Relaxed structures from a DFT study of a neutral Te atom on Si's site in clean Si(001)-2×1, strained by −1.5% in its plane

They can include metastable forms and reference structures, such as a clean host or a free molecule. Learned potentials proposed many of the starting structures, and made any amorphous part.

A slab (H32Si223Te), relaxed in r2SCAN+rVV10 with the first 64 atoms held:
256
Lattice="15.1441 0 0 0 15.1441 0 0 0 32.5" pbc="T T F"
H 1.122 1.893 6
H 2.664 1.893 6
H 4.908 1.893 6
H 6.45 1.893 6
H 8.694 1.893 6
H 10.236 1.893 6
H 12.48 1.893 6
H 14.022 1.893 6
H 1.122 5.679 6
H 2.664 5.679 6
H 4.908 5.679 6
H 6.45 5.679 6
H 8.694 5.679 6
H 10.236 5.679 6
H 12.48 5.679 6
H 14.022 5.679 6
H 1.122 9.465 6
H 2.664 9.465 6
H 4.908 9.465 6
H 6.45 9.465 6
H 8.694 9.465 6
H 10.236 9.465 6
H 12.48 9.465 6
H 14.022 9.465 6
H 1.122 13.251 6
H 2.664 13.251 6
H 4.908 13.251 6
H 6.45 13.251 6
H 8.694 13.251 6
H 10.236 13.251 6
H 12.48 13.251 6
H 14.022 13.251 6
Si 0 1.893 6.98
Si 3.786 1.893 6.98
Si 7.572 1.893 6.98
Si 11.358 1.893 6.98
Si 0 5.679 6.98
Si 3.786 5.679 6.98
Si 7.572 5.679 6.98
Si 11.358 5.679 6.98
Si 0 9.465 6.98
Si 3.786 9.465 6.98
Si 7.572 9.465 6.98
Si 11.358 9.465 6.98
Si 0 13.251 6.98
Si 3.786 13.251 6.98
Si 7.572 13.251 6.98
Si 11.358 13.251 6.98
Si 0 0 8.354
Si 3.786 0 8.354
Si 7.572 0 8.354
Si 11.358 0 8.354
Si 0 3.786 8.354
Si 3.786 3.786 8.354
Si 7.572 3.786 8.354
Si 11.358 3.786 8.354
Si 0 7.572 8.354
Si 3.786 7.572 8.354
Si 7.572 7.572 8.354
Si 11.358 7.572 8.354
Si 0 11.358 8.354
Si 3.786 11.358 8.354
Si 7.572 11.358 8.354
Si 11.358 11.358 8.354
Si 1.893 0 9.722
Si 5.679 0 9.73
Si 9.465 0 9.722
Si 13.251 0 9.73
Si 1.893 3.786 9.722
Si 5.679 3.786 9.73
Si 9.465 3.786 9.722
Si 13.251 3.786 9.73
Si 1.893 7.572 9.722
Si 5.679 7.572 9.73
Si 9.465 7.572 9.722
Si 13.251 7.572 9.73
Si 1.893 11.358 9.722
Si 5.679 11.358 9.73
Si 9.465 11.358 9.722
Si 13.251 11.358 9.729
Si 1.893 1.893 11.092
Si 5.679 1.893 11.107
Si 9.465 1.893 11.093
Si 13.251 1.893 11.107
Si 1.893 5.679 11.092
Si 5.679 5.679 11.106
Si 9.465 5.679 11.092
Si 13.251 5.679 11.106
Si 1.893 9.466 11.092
Si 5.68 9.465 11.106
Si 9.466 9.465 11.093
Si 13.251 9.465 11.107
Si 1.893 13.251 11.093
Si 5.679 13.251 11.106
Si 9.465 13.251 11.092
Si 13.25 13.251 11.105
Si 0.008 1.892 12.473
Si 3.778 1.893 12.473
Si 7.581 1.892 12.474
Si 11.35 1.892 12.474
Si 0.008 5.679 12.473
Si 3.778 5.68 12.473
Si 7.58 5.679 12.473
Si 11.35 5.68 12.473
Si 0.009 9.466 12.473
Si 3.779 9.466 12.472
Si 7.581 9.466 12.474
Si 11.35 9.466 12.474
Si 0.006 13.251 12.471
Si 3.778 13.251 12.474
Si 7.58 13.251 12.473
Si 11.349 13.251 12.474
Si 3.776 0 13.847
Si 7.589 -0.001 13.848
Si 11.348 -0.001 13.849
Si 0.009 3.786 13.847
Si 3.769 3.786 13.847
Si 7.582 3.786 13.848
Si 11.341 3.787 13.847
Si 0.016 7.572 13.847
Si 3.776 7.573 13.846
Si 7.59 7.572 13.847
Si 11.349 7.573 13.848
Si 0.01 11.359 13.847
Si 3.772 11.358 13.848
Si 7.583 11.359 13.849
Si 11.341 11.359 13.849
Si 0.013 15.142 13.847
Si 1.889 3.786 15.247
Si 5.674 3.785 15.195
Si 9.46 3.785 15.249
Si 13.247 3.785 15.194
Si 1.897 7.573 15.247
Si 5.684 7.575 15.192
Si 9.47 7.574 15.249
Si 13.256 7.573 15.196
Si 1.89 11.361 15.246
Si 5.677 11.36 15.198
Si 13.247 11.358 15.196
Si 1.894 15.14 15.245
Si 5.684 15.142 15.194
Si 13.253 15.141 15.198
Si 9.461 11.36 15.251
Si 9.469 15.142 15.25
Si 1.885 1.889 16.627
Si 5.678 1.891 16.557
Si 9.462 1.892 16.634
Si 13.245 1.893 16.558
Si 1.892 5.68 16.632
Si 5.678 5.682 16.554
Si 9.467 5.68 16.632
Si 13.252 5.678 16.557
Si 1.889 9.469 16.629
Si 5.685 9.465 16.56
Si 9.469 9.466 16.636
Si 13.252 9.466 16.56
Si 13.253 13.248 16.563
Si 1.9 13.251 16.635
Si 5.683 13.253 16.564
Si 9.467 13.251 16.638
Si 3.816 1.879 17.959
Si 7.531 1.887 17.971
Si 11.392 1.89 17.973
Si 15.1 1.89 17.968
Si 3.825 5.68 17.967
Si 7.532 5.682 17.965
Si 11.398 5.678 17.97
Si 15.105 5.68 17.971
Si 3.822 9.479 17.96
Si 7.539 9.469 17.975
Si 11.399 9.47 17.975
Si 15.106 9.467 17.972
Si 11.398 13.246 17.975
Si 15.113 13.246 17.968
Si 3.83 13.256 17.978
Si 7.536 13.255 17.977
Si 3.846 3.773 19.322
Si 7.531 3.788 19.334
Si 11.43 3.787 19.346
Si 15.095 3.785 19.341
Si 3.809 7.585 19.327
Si 7.503 7.569 19.346
Si 11.401 7.572 19.343
Si 15.058 7.573 19.346
Si 15.111 11.358 19.349
Si 11.393 15.14 19.345
Si 15.071 15.139 19.338
Si 3.834 0.003 19.359
Si 7.499 0.002 19.357
Si 3.875 11.361 19.35
Si 7.543 11.362 19.35
Si 11.436 11.357 19.358
Si 1.87 0 20.603
Si 9.447 0.005 20.616
Si 1.907 3.776 20.593
Si 9.477 3.759 20.605
Si 1.865 7.581 20.6
Si 9.45 7.596 20.612
Si 1.926 11.358 20.604
Si 9.488 11.353 20.62
Si 5.687 3.728 20.799
Si 13.268 3.788 20.834
Si 5.644 7.626 20.805
Si 13.223 7.575 20.838
Si 5.717 11.362 20.837
Si 13.283 11.356 20.837
Si 13.231 15.132 20.816
Si 5.664 0.011 20.852
Si 1.869 5.675 21.929
Si 9.597 5.676 21.899
Si 1.9 1.893 21.958
Si 9.436 1.887 21.973
Si 1.902 9.467 21.962
Si 9.501 9.47 21.979
Si 1.9 13.251 21.955
Si 9.467 13.253 21.963
Si 5.487 5.673 22.096
Si 13.272 1.88 22.221
Si 13.251 13.252 22.246
Si 5.72 1.891 22.296
Si 13.236 5.678 22.253
Si 5.705 9.482 22.273
Si 13.249 9.466 22.255
Si 5.696 13.254 22.256
Si 0.104 1.77 23.509
Si 11.279 1.92 23.466
Si 3.694 2.014 23.509
Si 3.625 5.564 23.515
Si 0.095 5.788 23.501
Si 0.104 9.351 23.508
Si 7.714 9.367 23.521
Si 11.26 9.542 23.516
Si 3.698 9.595 23.518
Si 3.692 13.148 23.507
Si 11.26 13.136 23.514
Si 0.105 13.358 23.503
Si 7.686 13.37 23.529
Si 7.73 1.9 23.552
Te 7.643 5.668 23.577
Si 11.248 5.671 23.553
Si 2.801 0.009 24.25
Si 0.984 3.779 24.246
Si 2.786 7.598 24.249
Si 0.995 11.355 24.252
Si 8.607 11.373 24.251
Si 10.333 15.114 24.26
Si 10.555 7.622 24.626
Si 10.502 3.75 24.666
Si 8.133 0.036 24.984
Si 3.193 3.781 25.02
Si 0.578 7.568 25.003
Si 10.811 11.348 24.987
Si 3.206 11.373 25.01
Si 0.589 15.136 25.004
Si 8.138 3.602 25.186
Si 8.203 7.716 25.193

A slab (H32Si223Te), relaxed in r2SCAN+rVV10 with the first 64 atoms held:
256
Lattice="15.1441 0 0 0 15.1441 0 0 0 32.5" pbc="T T F"
H 1.122 1.893 6
H 2.664 1.893 6
H 4.908 1.893 6
H 6.45 1.893 6
H 8.694 1.893 6
H 10.236 1.893 6
H 12.48 1.893 6
H 14.022 1.893 6
H 1.122 5.679 6
H 2.664 5.679 6
H 4.908 5.679 6
H 6.45 5.679 6
H 8.694 5.679 6
H 10.236 5.679 6
H 12.48 5.679 6
H 14.022 5.679 6
H 1.122 9.465 6
H 2.664 9.465 6
H 4.908 9.465 6
H 6.45 9.465 6
H 8.694 9.465 6
H 10.236 9.465 6
H 12.48 9.465 6
H 14.022 9.465 6
H 1.122 13.251 6
H 2.664 13.251 6
H 4.908 13.251 6
H 6.45 13.251 6
H 8.694 13.251 6
H 10.236 13.251 6
H 12.48 13.251 6
H 14.022 13.251 6
Si 0 1.893 6.98
Si 3.786 1.893 6.98
Si 7.572 1.893 6.98
Si 11.358 1.893 6.98
Si 0 5.679 6.98
Si 3.786 5.679 6.98
Si 7.572 5.679 6.98
Si 11.358 5.679 6.98
Si 0 9.465 6.98
Si 3.786 9.465 6.98
Si 7.572 9.465 6.98
Si 11.358 9.465 6.98
Si 0 13.251 6.98
Si 3.786 13.251 6.98
Si 7.572 13.251 6.98
Si 11.358 13.251 6.98
Si 0 0 8.354
Si 3.786 0 8.354
Si 7.572 0 8.354
Si 11.358 0 8.354
Si 0 3.786 8.354
Si 3.786 3.786 8.354
Si 7.572 3.786 8.354
Si 11.358 3.786 8.354
Si 0 7.572 8.354
Si 3.786 7.572 8.354
Si 7.572 7.572 8.354
Si 11.358 7.572 8.354
Si 0 11.358 8.354
Si 3.786 11.358 8.354
Si 7.572 11.358 8.354
Si 11.358 11.358 8.354
Si 1.893 0 9.722
Si 5.679 0 9.73
Si 9.465 0 9.722
Si 13.251 0 9.729
Si 1.893 3.786 9.722
Si 5.679 3.786 9.73
Si 9.465 3.786 9.722
Si 13.251 3.786 9.73
Si 1.893 7.572 9.722
Si 5.679 7.572 9.73
Si 9.465 7.572 9.722
Si 13.251 7.572 9.73
Si 1.893 11.358 9.722
Si 5.679 11.358 9.73
Si 9.465 11.358 9.722
Si 13.251 11.358 9.73
Si 1.893 1.892 11.093
Si 5.68 1.893 11.106
Si 9.466 1.893 11.093
Si 13.251 1.893 11.107
Si 1.893 5.679 11.092
Si 5.679 5.679 11.106
Si 9.465 5.679 11.092
Si 13.251 5.679 11.106
Si 1.893 9.465 11.093
Si 5.679 9.465 11.106
Si 9.465 9.465 11.093
Si 13.251 9.465 11.107
Si 1.893 13.251 11.093
Si 5.679 13.251 11.106
Si 9.465 13.251 11.092
Si 13.249 13.252 11.105
Si 0.009 1.892 12.474
Si 3.779 1.892 12.473
Si 7.581 1.891 12.474
Si 11.35 1.892 12.474
Si 0.008 5.679 12.473
Si 3.778 5.679 12.472
Si 7.581 5.679 12.473
Si 11.35 5.679 12.474
Si 0.008 9.466 12.474
Si 3.778 9.466 12.473
Si 7.58 9.465 12.474
Si 11.35 9.466 12.474
Si 0.006 13.251 12.471
Si 3.778 13.252 12.473
Si 7.581 13.251 12.473
Si 11.349 13.252 12.474
Si 3.773 0 13.849
Si 7.583 -0.001 13.849
Si 11.342 0 13.849
Si 0.016 3.786 13.847
Si 3.776 3.785 13.846
Si 7.591 3.785 13.847
Si 11.35 3.786 13.848
Si 0.009 7.572 13.847
Si 3.769 7.572 13.846
Si 7.582 7.572 13.847
Si 11.341 7.572 13.848
Si 0.013 11.36 13.847
Si 3.776 11.359 13.846
Si 7.59 11.359 13.848
Si 11.348 11.36 13.848
Si 0.01 15.142 13.847
Si 1.897 3.785 15.247
Si 5.684 3.783 15.191
Si 9.471 3.785 15.249
Si 13.255 3.786 15.197
Si 1.889 7.573 15.247
Si 5.674 7.574 15.194
Si 9.46 7.573 15.249
Si 13.246 7.572 15.195
Si 1.895 11.362 15.244
Si 5.683 11.362 15.193
Si 13.252 11.36 15.198
Si 1.891 15.14 15.246
Si 5.678 15.142 15.2
Si 13.249 15.142 15.195
Si 9.469 11.36 15.25
Si 9.461 15.142 15.251
Si 1.89 1.889 16.628
Si 5.686 1.894 16.56
Si 9.469 1.892 16.635
Si 13.254 1.891 16.558
Si 1.89 5.679 16.632
Si 5.678 5.676 16.553
Si 9.469 5.679 16.633
Si 13.25 5.681 16.56
Si 1.883 9.47 16.626
Si 5.676 9.469 16.555
Si 9.463 9.466 16.634
Si 13.244 9.464 16.56
Si 5.684 13.249 16.566
Si 1.9 13.25 16.636
Si 9.467 13.251 16.639
Si 13.253 13.253 16.563
Si 3.823 1.88 17.959
Si 7.54 1.891 17.976
Si 11.402 1.885 17.971
Si 15.108 1.891 17.971
Si 3.825 5.678 17.966
Si 7.532 5.676 17.963
Si 11.396 5.682 17.975
Si 15.105 5.678 17.971
Si 3.814 9.482 17.956
Si 7.529 9.475 17.967
Si 11.391 9.465 17.976
Si 15.099 9.467 17.969
Si 3.831 13.249 17.98
Si 7.537 13.248 17.98
Si 11.398 13.254 17.976
Si 15.113 13.252 17.969
Si 3.81 3.774 19.326
Si 7.508 3.791 19.348
Si 11.408 3.782 19.338
Si 15.06 3.784 19.345
Si 3.838 7.588 19.318
Si 7.526 7.572 19.325
Si 15.088 7.573 19.342
Si 11.395 11.36 19.346
Si 15.067 11.36 19.342
Si 15.115 15.142 19.345
Si 3.879 0 19.352
Si 7.547 -0.001 19.351
Si 11.439 0 19.356
Si 11.427 7.572 19.356
Si 3.83 11.356 19.359
Si 7.502 11.355 19.361
Si 9.493 0.007 20.62
Si 1.867 3.777 20.6
Si 9.46 3.761 20.608
Si 1.901 7.58 20.591
Si 9.462 7.599 20.606
Si 9.451 11.35 20.618
Si 1.867 11.357 20.606
Si 1.929 15.142 20.602
Si 5.722 0.003 20.839
Si 5.647 3.734 20.804
Si 13.226 3.783 20.838
Si 5.684 7.632 20.788
Si 13.268 7.57 20.844
Si 13.228 11.36 20.824
Si 13.289 15.142 20.832
Si 5.663 11.354 20.85
Si 1.867 5.683 21.93
Si 9.633 5.681 21.888
Si 1.908 1.889 21.959
Si 9.511 1.889 21.982
Si 1.889 9.462 21.956
Si 9.458 9.469 21.981
Si 9.475 13.249 21.958
Si 1.902 13.251 21.957
Si 5.468 5.694 22.083
Si 13.257 1.887 22.246
Si 13.241 9.475 22.241
Si 13.255 13.247 22.242
Si 5.713 1.883 22.28
Si 13.225 5.674 22.258
Si 5.694 9.466 22.286
Si 5.696 13.255 22.258
Si 3.7 1.771 23.517
Si 11.275 1.807 23.513
Si 0.109 2.003 23.503
Si 7.727 1.999 23.529
Si 0.09 5.567 23.499
Si 3.621 5.803 23.519
Si 3.678 9.346 23.51
Si 11.257 9.339 23.513
Si 0.091 9.579 23.506
Si 7.71 9.564 23.529
Si 0.105 13.14 23.505
Si 7.694 13.149 23.518
Si 11.265 13.348 23.509
Si 3.694 13.363 23.511
Te 7.655 5.649 23.55
Si 11.248 5.755 23.568
Si 2.785 3.766 24.247
Si 0.977 7.575 24.249
Si 10.365 11.348 24.244
Si 2.799 11.359 24.25
Si 8.62 15.137 24.247
Si 0.997 -0.001 24.252
Si 10.588 3.755 24.58
Si 8.529 7.768 24.814
Si 0.577 3.787 24.999
Si 3.188 7.582 25.028
Si 0.588 11.359 24.998
Si 8.161 11.369 24.998
Si 3.209 15.138 25.013
Si 10.822 15.142 24.983
Si 10.898 7.574 25.055
Si 8.263 3.633 25.207

A slab (H32Si223Te), relaxed in r2SCAN+rVV10 with the first 64 atoms held:
256
Lattice="15.1441 0 0 0 15.1441 0 0 0 32.5" pbc="T T F"
H 1.122 1.893 6
H 2.664 1.893 6
H 4.908 1.893 6
H 6.45 1.893 6
H 8.694 1.893 6
H 10.236 1.893 6
H 12.48 1.893 6
H 14.022 1.893 6
H 1.122 5.679 6
H 2.664 5.679 6
H 4.908 5.679 6
H 6.45 5.679 6
H 8.694 5.679 6
H 10.236 5.679 6
H 12.48 5.679 6
H 14.022 5.679 6
H 1.122 9.465 6
H 2.664 9.465 6
H 4.908 9.465 6
H 6.45 9.465 6
H 8.694 9.465 6
H 10.236 9.465 6
H 12.48 9.465 6
H 14.022 9.465 6
H 1.122 13.251 6
H 2.664 13.251 6
H 4.908 13.251 6
H 6.45 13.251 6
H 8.694 13.251 6
H 10.236 13.251 6
H 12.48 13.251 6
H 14.022 13.251 6
Si 0 1.893 6.98
Si 3.786 1.893 6.98
Si 7.572 1.893 6.98
Si 11.358 1.893 6.98
Si 0 5.679 6.98
Si 3.786 5.679 6.98
Si 7.572 5.679 6.98
Si 11.358 5.679 6.98
Si 0 9.465 6.98
Si 3.786 9.465 6.98
Si 7.572 9.465 6.98
Si 11.358 9.465 6.98
Si 0 13.251 6.98
Si 3.786 13.251 6.98
Si 7.572 13.251 6.98
Si 11.358 13.251 6.98
Si 0 0 8.354
Si 3.786 0 8.354
Si 7.572 0 8.354
Si 11.358 0 8.354
Si 0 3.786 8.354
Si 3.786 3.786 8.354
Si 7.572 3.786 8.354
Si 11.358 3.786 8.354
Si 0 7.572 8.354
Si 3.786 7.572 8.354
Si 7.572 7.572 8.354
Si 11.358 7.572 8.354
Si 0 11.358 8.354
Si 3.786 11.358 8.354
Si 7.572 11.358 8.354
Si 11.358 11.358 8.354
Si 1.893 -0.001 9.723
Si 5.679 0 9.73
Si 9.465 0 9.722
Si 13.251 0 9.73
Si 1.893 3.786 9.722
Si 5.679 3.786 9.73
Si 9.465 3.786 9.723
Si 13.251 3.786 9.73
Si 1.893 7.573 9.722
Si 5.679 7.572 9.73
Si 9.465 7.572 9.722
Si 13.251 7.572 9.73
Si 1.893 11.358 9.722
Si 5.679 11.358 9.73
Si 9.465 11.358 9.722
Si 13.251 11.358 9.729
Si 1.893 1.893 11.092
Si 5.68 1.893 11.106
Si 9.465 1.893 11.093
Si 13.251 1.893 11.107
Si 1.893 5.68 11.092
Si 5.679 5.679 11.106
Si 9.465 5.679 11.092
Si 13.251 5.679 11.106
Si 1.893 9.466 11.092
Si 5.68 9.465 11.106
Si 9.465 9.465 11.093
Si 13.251 9.465 11.106
Si 1.893 13.251 11.093
Si 5.679 13.251 11.106
Si 9.465 13.251 11.092
Si 13.249 13.251 11.106
Si 0.009 1.892 12.473
Si 3.779 1.893 12.473
Si 7.58 1.892 12.474
Si 11.35 1.893 12.474
Si 0.008 5.68 12.472
Si 3.778 5.68 12.473
Si 7.581 5.68 12.473
Si 11.35 5.68 12.473
Si 0.008 9.465 12.473
Si 3.779 9.466 12.473
Si 7.58 9.465 12.473
Si 11.35 9.466 12.474
Si 3.779 13.25 12.474
Si 0.006 13.251 12.472
Si 7.58 13.25 12.473
Si 11.349 13.251 12.474
Si 3.77 0 13.847
Si 11.34 0 13.849
Si 0.017 3.786 13.845
Si 3.776 3.787 13.846
Si 7.59 3.786 13.846
Si 11.349 3.787 13.847
Si 0.009 7.573 13.847
Si 3.769 7.573 13.847
Si 7.582 7.572 13.848
Si 11.341 7.573 13.848
Si 0.015 11.358 13.847
Si 3.779 11.357 13.85
Si 7.59 11.358 13.848
Si 11.347 11.359 13.849
Si 0.008 15.142 13.847
Si 7.581 15.143 13.848
Si 13.246 0 15.196
Si 1.897 3.787 15.246
Si 5.684 3.786 15.192
Si 9.47 3.786 15.248
Si 13.257 3.788 15.194
Si 1.889 7.574 15.248
Si 5.675 7.575 15.196
Si 9.46 7.574 15.249
Si 13.246 7.575 15.194
Si 1.896 11.36 15.245
Si 5.687 11.357 15.198
Si 13.255 11.359 15.196
Si 1.888 15.14 15.245
Si 5.675 15.14 15.196
Si 9.469 11.358 15.251
Si 9.46 15.141 15.25
Si 1.887 1.89 16.625
Si 5.679 1.893 16.554
Si 9.466 1.893 16.632
Si 13.25 1.895 16.558
Si 1.892 5.68 16.632
Si 5.68 5.679 16.555
Si 9.467 5.68 16.633
Si 13.253 5.681 16.556
Si 1.889 9.469 16.63
Si 5.684 9.464 16.566
Si 9.464 9.465 16.638
Si 13.247 9.466 16.56
Si 1.899 13.249 16.633
Si 5.683 13.248 16.564
Si 9.465 13.25 16.638
Si 13.253 13.252 16.561
Si 3.819 1.88 17.955
Si 7.533 1.89 17.966
Si 11.396 1.892 17.971
Si 15.104 1.894 17.969
Si 3.826 5.681 17.966
Si 7.534 5.683 17.968
Si 11.399 5.685 17.969
Si 15.106 5.681 17.97
Si 3.82 9.477 17.964
Si 7.538 9.466 17.984
Si 11.394 9.47 17.976
Si 15.103 9.47 17.969
Si 3.829 13.242 17.976
Si 7.536 13.243 17.979
Si 11.398 13.25 17.972
Si 15.113 13.251 17.966
Si 7.538 0.001 19.341
Si 11.44 0 19.344
Si 15.114 0 19.339
Si 3.805 3.775 19.321
Si 7.496 3.788 19.336
Si 11.397 3.791 19.34
Si 15.055 3.788 19.344
Si 3.855 7.583 19.331
Si 11.441 7.573 19.349
Si 15.102 7.576 19.342
Si 15.066 11.362 19.344
Si 3.871 15.14 19.342
Si 7.545 7.564 19.354
Si 3.834 11.353 19.363
Si 7.501 11.355 19.365
Si 11.39 11.363 19.352
Si 9.49 0.001 20.598
Si 1.862 3.78 20.597
Si 9.44 3.78 20.603
Si 1.914 7.584 20.596
Si 9.499 7.603 20.622
Si 9.446 11.344 20.627
Si 1.868 11.355 20.605
Si 1.924 15.142 20.598
Si 5.641 3.736 20.797
Si 13.217 3.793 20.835
Si 5.695 7.628 20.814
Si 13.279 7.582 20.837
Si 13.227 11.362 20.824
Si 5.711 15.135 20.827
Si 13.286 15.14 20.823
Si 5.664 11.338 20.857
Si 1.867 5.683 21.93
Si 9.597 5.677 21.924
Si 1.897 1.89 21.952
Si 9.486 1.892 21.951
Si 1.9 9.466 21.965
Si 9.453 9.474 22.002
Si 1.898 13.251 21.953
Si 9.471 13.258 21.954
Si 5.491 5.676 22.109
Si 13.259 1.89 22.233
Si 13.245 9.478 22.242
Si 5.69 13.248 22.25
Si 13.249 13.252 22.242
Si 5.68 1.876 22.252
Si 13.232 5.688 22.251
Si 5.734 9.465 22.314
Si 3.685 1.766 23.515
Si 11.278 1.759 23.505
Si 0.104 2.002 23.503
Si 7.691 1.991 23.487
Si 0.092 5.575 23.499
Si 3.622 5.796 23.52
Si 3.698 9.344 23.514
Si 11.267 9.343 23.516
Si 0.094 9.583 23.507
Si 0.101 13.139 23.501
Si 7.683 13.135 23.514
Si 11.254 13.35 23.502
Si 3.69 13.355 23.504
Te 7.646 5.784 23.604
Si 11.268 5.813 23.592
Si 7.743 9.446 23.575
Si 2.775 3.764 24.246
Si 10.418 3.768 24.238
Si 2.797 11.349 24.247
Si 10.37 11.34 24.239
Si 0.994 15.14 24.248
Si 8.589 15.135 24.244
Si 0.981 7.582 24.252
Si 0.567 3.789 24.997
Si 3.192 7.58 25.025
Si 10.704 7.612 25.01
Si 8.167 11.334 24.962
Si 0.585 11.362 25
Si 3.205 15.13 25.01
Si 10.796 15.131 25.005
Si 8.213 3.665 25.113
Si 8.232 7.782 25.237
